rhombohedral Mg2YSbO6 (#146) by DD-r2SCANH → theoretical min. direct gap 6.865 eV
CaCoNiSi2 (P42/mmc) by HSE06 → density of states within about 0.4 eV of the Fermi energy 0.445 states/eV per atom
Ga4SbP3 (P63mc) by PBEsol → elastic tensor component C33 166.9 GPa, elastic tensor component C44 36.69 GPa, Voigt-Reuss-Hill Poisson ratio ν_VRH 0.246, empirical-model Hv 6.815 GPa, speed of sound (longitudinal, polycrystalline) 5.361 km/s, shear sound speed (polycrystalline) 3.111 km/s
tetragonal Ag2Cu5 (#139), started as I4/mmm by AM05 (remark: doubtful: it includes the strain energy of another functional's geometry) → formation energy 0.05 eV per atom